First-principles data

Formula  System  Method  Remark  Result
bare amorphous InGaZnO$_4$ substrate  surface Zn atom (bonded to 3 O, and to Cl of the adsorbate; 1.7 Å below the adsorbate-free surface's top heavy atom) beside intact adsorbed AlCl3, coverage 0.86 per nm²  PBEsol ΔSCF on r2SCAN+rVV10 geometries  its lab check passed, but had no case like this; one small patch, and a learned potential made the glass  Zn 2p3/2 core-level shift with respect to the substrate line 0.52 eV
amorphous In-Ga oxide (In:Ga = 2:1)  O atom (bonded to 1 In and 3 Ga; 3.82 Å from the defect) at an O vacancy (charge +2; the missing O was bonded to 3 In and 1 Ga; nearest metals In at 2.1 Å, Ga at 2.1 Å, In at 2.4 Å, In at 2.7 Å and Ga at 3.1 Å)  r²SCAN  not checked against measurements; a learned potential made the glass; without the cell's charged background, about 0.2 eV higher per unit of positive charge; with the core hole its sign may differ  initial-state O 1s binding energy relative to the average for oxygen in the defect-free film 0.85 eV; initial-state O 1s core-level shift (CLS) from the same atom's binding energy in the pristine structure 0.38 eV